InAlN₂ (Pmn2₁, orthorhombic) by PBE => longest distance from In to its first shell of neighbours 2.196 Å